TiPbO4 [I4_1md], neutral Ti vacancy (VTi), supercell of 24 atoms by DD-RSH-CAM (remark: doubtful: the cell's symmetry or starting geometry may have kept it from a lower structure) → total spin magnetic moment of the cell 4 Bohr magnetons
ordered ZnSe0.125Te0.875 [P3m1], neutral H interstitial (H_{i}), supercell of 48 atoms by r2SCAN meta-GGA → largest host-atom relaxation distance 0.977 Å